First-principles data

Task: estimate the DFT-PBEsol result for Si₃Sb₄ (P6₃/m) (-3% uniaxial deformation along [11̄00]) (remark: doubtful).
Answer: D(E) averaged from about 0.4 eV below to about 0.4 eV above E_F 0.273 states/eV per atom

Task: estimate the DFT-PBE result for ordered IrPdGe₀.₂₅Si₁.₇₅ (Pm) (applied [010]–[001] shear of +1.5%).
Answer: D(E) averaged from about 0.4 eV below to about 0.4 eV above E_F 0.259 states/eV per atom, E_strained − E_unstrained 0.835 meV per atom and shear stress component 1.187 GPa

Q: What does PW91 give for CoGa₃ (P4₂/mnm) (-2% uniaxial deformation along [100])?
A: The D(E) averaged from about 0.4 eV below to about 0.4 eV above E_F is 0.398 states/eV per atom.

Task: estimate the DFT-PBE result for Ta₅NbN₆ (Cm) (under biaxial strain of +0.5% in the (010) plane).
Answer: D(E) averaged from about 0.4 eV below to about 0.4 eV above E_F 0.118 states/eV per atom, E_strained − E_unstrained 1.084 meV per atom and mean in-plane stress (negative in compression) 3.244 GPa

Q: What does DFT-PBE give for ZrCrMnOs (I4̄m2) (lattice parameters set to ZrMoMnOs values)?
A: The D(E) averaged from about 0.4 eV below to about 0.4 eV above E_F is 1.278 states/eV per atom and the highest spin magnetic moment among all atomic sites is 2.350 μ_B.

Task: estimate the DFT (LDA) result for Ti5Ge3 (P63/mcm) (-1% biaxial strain in the (0001) plane).
Answer: D(E) averaged from about 0.4 eV below to about 0.4 eV above E_F 0.734 states/eV per atom

Experiment gives MnHg (Pm-3m) an ordered moment of 3.7 μB (powder, for Mn, neutron diffraction).
Q: What does DFT-PBE give for CsCl-type MnHg?
A: The D(E) averaged from about 0.4 eV below to about 0.4 eV above E_F is 0.610 states/eV per atom and the highest spin magnetic moment among all atomic sites is 3.819 μ_B.

Task: estimate the DFT (LDA) result for Nb₂TiN₃ (P2/m) (lattice parameters set to Hf₂TiN₃ values).
Answer: D(E) averaged from about 0.4 eV below to about 0.4 eV above E_F 0.523 states/eV per atom